## ScFe4Si2 (space group P42/mnm), (001)-oriented surface, 3.7 Å film
hybrid DFT (HSE06) results
remark: doubtful: it includes the strain energy of another functional's geometry
surface energy γ: 1.61 J/m²

## CuMnBiSe3 (space group P21/m)
HLE16 results
remark: not the ground state
effective mass of electrons: 0.24 mₑ

## Mg4PdAu2 (space group R-3m)
PET-OMAD-S (machine-learned potential) results
bulk modulus K: 73 GPa

## Sc3Ga (space group Pm-3m), substitutional Si impurity at the Ga site, 25% Si
DFT (r2SCAN) results
D(E) averaged from about 0.4 eV below to about 0.4 eV above EF: 1.326 states/eV per atom

## Y8Sb3Te4 (space group C2/m), substitutional Nb impurity at the Sb site (site 1 of 2), 1 in 6
PET-OMAD-S (machine-learned potential) results
energy of substitution: 4.80 eV

## Ti8Al2C3N3 (space group P-3m1)
DFT (r2SCAN) results
a-axis lattice constant: 3.032 Å
unit-cell edge length c: 23.43 Å

## NiBi2F8 (space group C2/m)
rVV10 results
remark: not the ground state
net spin moment: 0.18 μB per atom

## RhNiP (space group P31m), substitutional Se impurity at the P site (3-fold site), 1 in 9
hybrid DFT (HSE06) results
remark: doubtful: it includes the strain energy of another functional's geometry
energy of substitution: 1.57 eV